Calculated properties

antipolar Pbca phase of Hf0.5Zr0.5O2 with Cr substituted on 12.5% of the cation sites and 3.12% of the O sites vacant for charge compensation, stress-free, one quasi-random Hf14Zr14Cr4O62 cell by DFT (LDA) (remark: not checked against measurements) → relative energy (polar Pca2_1 phase = 0) -6.3 meV per formula unit
threefold-coordinated Ge with two Si and one Ge neighbours and an unpaired dangling bond, near SiO2 on relaxed Si0.5Ge0.5(001), 0.5 Å into the Si0.5Ge0.5 from interface 2, total charge 0, reaction: Ge• + H2O → Ge-OH + H by hybrid DFT (HSE06) (remark: one path at one site in one model; the released atom ends up bonded, not free; not checked against measurements) → forward activation energy 1.28 eV, reverse barrier 0.89 eV, energy change of the reaction (products minus reactants) 0.38 eV